TiGeO4 [P63mc]; rigid-ion Morse (force field) (remark: doubtful: the cell and its end members may not have kept one structure); energy of mixing from TiO2 and GeO2 in the P63/mmc structure: 0.756 meV/atom